Simulation summary

reactant-side complex on the gas-phase pathway from MoCl$_5$ + cyclo[OSiH$_2$OSiH$_2$OSiH$_2$] to Mo(OSiH$_2$OSiH$_2$OSiH$_2$Cl)Cl$_4$, doublet; second reactant: a molecular model of a siloxane ring of three Si; surface modeled: silica by ωB97X-D3(BJ) → length of the Mo–Cl bond that is cleaved in the reaction 2.31 Å, Mayer bond index of the Mo-Cl bond that the reaction cleaves 1.08, length of the Si–O bond that is cleaved in the reaction 1.70 Å, Mayer bond index of the Si-O bond that the reaction cleaves 0.86, r_Mo–O (bond formed during the reaction) 2.31 Å, MBO(Mo–O) for the bond formed during the reaction 0.23
the reactant complex of the gas-phase ligand exchange MoCl4 + SiH(CH3)3 → MoHCl3 + SiCl(CH3)3, triplet by ωB97X-D3(BJ) → length of the Mo–Cl bond that is cleaved in the reaction 2.25 Å, Mayer bond index of the Mo-Cl bond that the reaction cleaves 1.06, length of the Si–H bond that is cleaved in the reaction 1.52 Å, Mayer bond index of the Si-H bond that the reaction cleaves 0.60, r_Mo–H (bond formed during the reaction) 1.91 Å, MBO(Mo–H) for the bond formed during the reaction 0.28